| Compound | Space group | Case | Theory | Median phonon mean free path for heat conduction [nm] | Median vg (heat carriers) [km/s] | Median phonon lifetime (heat-carrying modes) [ps] |
|---|---|---|---|---|---|---|
| Zn3Mn9O16 | P-4m2 | T = 600 K | r2SCAN+U | 42 | 3.3 | 9.4 |
| MgSnTeO6 | P-31c | at 300 K | r2SCAN | 39 | 3.3 | 11 |
| ordered BaSe0.5S0.5 | Pmmn | T = 300 K | r2SCAN+rVV10 | 42 | 1.9 | 20 |
| orthorhombic-I zirconia | Pbca | T = 300 K | r2SCAN | 26 | 3.6 | 6.7 |